When tetragonal Cu8 Ru1 (I4/mmm) is calculated with r²SCAN, the density is 9.563 g/cc, the mean NN distance is 2.520 angstrom, the lattice parameter a is 7.644 angstrom, the lattice parameter c is 3.622 angstrom and the Ru-site bond length averaged over the 12 nearest neighbours is 2.572 angstrom. We ran r²SCAN on SC16 gallium monoarsenide (-1% uniaxial strain along [110]) and found that its density is 5.729 g/cc, its mean NN distance is 2.411 angstrom, its shortest As nearest-neighbour distance is 2.410 angstrom, its longest As bond length in the first coordination shell is 2.510 angstrom and its average transverse strain is 0.216 %. As measured, unstrained GaAs (zincblende, F-43m) has a density of 5.32 g/cm³ (300 K). We ran r²SCAN on tetragonal Cu3 Hf1 Rh1 Ti1 (P4mm) and found that its density is 10.01 g/cc, its mean NN distance is 2.621 angstrom, its lattice parameter a is 3.247 angstrom, its lattice parameter c is 8.182 angstrom and its average distance from the Cu site to the atoms in its nearest-neighbour shell is 2.737 angstrom. When monoclinic Cu1 K1 Mg1 O2 (P2/c) is calculated with PBEsol, the density is 3.323 g/cc, the mean NN distance is 2.040 angstrom, the lattice parameter a is 5.945 angstrom, the lattice constant b is 4.861 angstrom, the lattice parameter c is 5.605 angstrom and the β angle of the conventional unit cell is 101.3 deg. When orthorhombic Ag2 Ca1 S4 Si1 (Pmn21) is calculated with r²SCAN, the density is 3.695 g/cc, the mean NN distance is 2.301 angstrom, the lattice parameter a is 8.521 angstrom, the lattice constant b is 6.732 angstrom, the lattice parameter c is 6.458 angstrom and the Ca-site bond length averaged over the 4 nearest neighbours is 2.771 angstrom. We ran r²SCAN on triclinic C2 N1 O1 Zr4 (P-1) and found that its density is 6.910 g/cc, its mean NN distance is 2.293 angstrom, its lattice parameter a is 6.564 angstrom, its lattice constant b is 6.571 angstrom and its lattice parameter c is 6.585 angstrom. We ran HSE06 on monoclinic Cu2 Ge1 Pb1 S2 Se2 (C2) and found that its density is 5.703 g/cc, its mean NN distance is 2.367 angstrom, its lattice parameter a is 11.18 angstrom, its lattice constant b is 6.220 angstrom, its lattice parameter c is 6.227 angstrom and its β angle of the conventional unit cell is 122.2 deg. We ran r2SCAN+D3(BJ) on monoclinic I4 Li1 Y1 (P21/m) and found that its density is 4.420 g/cc and its mean NN distance is 2.874 angstrom.